Simulation summary

## H/Si(110) (H-capped everywhere but the reacting site), band of the rock of PH2 bonded to Si (one mode per cell) at the reacting site after the step PH3(g) → PH2* + H* (at two bonded surface atoms (bare Si and bare Si)), cell area 1.3 nm²
DFT-PBEsol results
remark: not checked against measurements; the product may have lower forms; rough, from few k-points
total in-plane IR intensity per cell (both components added): 78 km/mol

## amorphous SiO2 surface carrying 4.1 × 10¹⁴ OH/cm², band of the skeletal bend at CH bonded to two C (the 2nd highest in wavenumber of 3 such; one mode per cell) at the reacting site after the step O-H* + SiPh(OMe)3 → O-SiPh(OMe)2* + MeOH, cell area 1.5 nm²
DFT-PBEsol results
remark: not checked against measurements; one small patch, and a learned potential made the glass; the product may have lower forms
IIR per cell (E ⊥ surface): 0.3 km/mol

## β-Si3N4(0001) surface terminated with 6.0 NH2 and 6.0 NH per nm², band of the rock of NH2 bonded to Si (the 2nd highest in wavenumber of 3 such; one mode per cell) at the reacting site after the step N-H* + Hf(NEtMe)4 → N-Hf(NEtMe)3* + HNEtMe, cell area 1.5 nm²
DFT-PBEsol results
remark: not checked against measurements; the product may have lower forms; less sure, as it couples to atoms that were held
IIR per cell (E ⊥ surface): 1.5 km/mol

## fluorinated wurtzite ZnO(10-10), with 11.9 F per nm², band of the antisymmetric Zn-O stretch of O bonded to four Zn (mixed with the skeletal bend at Zn bonded to two F and two O; skeletal bend at Zn bonded to F and three O; 8 modes per cell), cell area 1.3 nm²
r2SCAN+rVV10 results
remark: not checked against measurements
IIR per cell (E ⊥ surface): 100 km/mol

## hydroxylated (-111) surface of monoclinic HfO2 with 2.3 terminal OH/nm² and 2.3 bridging OH/nm², band of the Hf-Cl stretch of Cl bonded to two Hf (one mode per cell) at the reacting site after the step O-H* + O-HfCl3* → (O)2HfCl2* + HCl (earlier: HfCl4 binds at O-H and loses Cl as HCl), cell area 1.3 nm²
r2SCAN+rVV10 results
remark: not checked against measurements; the product may have lower forms
IIR per cell (E ⊥ surface): 7.8 km/mol

## Ge(100)-(2×1):H,OH (one of each per dimer, OH at the same end of every dimer in a row), band of the Ge-O stretch of O bonded to Ge and Hf (mixed with the Hf-O stretch of O bonded to Ge and Hf; motion of the slab's own bonds; the lower in wavenumber of 2 such; one mode per cell) at the reacting site after the step O-H* + Hf(NMe2)4 → O-Hf(NMe2)3* + HNMe2, cell area 1.3 nm²
DFT-PBEsol results
remark: not checked against measurements; the product may have lower forms
IIR per cell (E ⊥ surface): 0.3 km/mol